Computed values

We ran HSE06 hybrid DFT on tetragonal Sc2SiSe (No. 141) and found that its theoretical band gap is 0.00 eV.
When Li5VSi2O8 (C2) is calculated with r2SCAN+U, the theoretical band gap is 2.30 eV.
We ran HSE06 hybrid DFT on monoclinic K2Nb3Br9 (No. 12) and found that its theoretical band gap is 1.57 eV.
We ran DD-r2SCANH with spin-orbit coupling on monoclinic YMoN3 (No. 15) and found that its theoretical band gap is 3.18 eV.